Computed values

BaSc2Ge3O10 (P2_1/m); r²SCAN; C44: 41.3 GPa; C55: 54.5 GPa; C66: 54.0 GPa; C15: -38.6 GPa; C25: -2.8 GPa; C35: -28.4 GPa
scandium manganese nickel carbide (Sc2Mn4Ni3C3) (C2/c); r²SCAN; Sc-site Vzz: 1.71 ×10²¹ V/m²; (Vxx − Vyy)/Vzz at the Sc site: 0.88; magnitude of the Sc quadrupole coupling constant: 9.10 MHz; highest ν_NQR(Sc): 1.79 MHz
C11H12AgBrN2 (P-1); r2SCAN+rVV10; incompressibility: 14 GPa
Pd15PtZn4 intermetallic (P4/mmm); r²SCAN; average imaginary part of the interband relative permittivity (800–2500 nm): 47
Li2S·5H2O (Cmcm); r2SCAN+rVV10; valence band DOS mass: 15 m_e; VB effective density of states at room temperature: 1.5e+21 cm^-3; energy separation between the two highest valence bands: 0.00 eV
YAuGe (P-62m); r²SCAN; E_f: -0.89 eV/atom
LaIr2Al5 (Immm); r²SCAN; intensity reflection coefficient at 450 nm: 52 %; intensity reflection coefficient at 550 nm: 51 %; intensity reflection coefficient at 633 nm: 55 %; intensity reflection coefficient at 650 nm: 57 %
Zr5CuSn3 (P63/mcm); r²SCAN; mean Zr Bader volume: 16.7 Å^3; mean Cu Bader volume: 18.7 Å^3; mean Sn Bader volume: 29.3 Å^3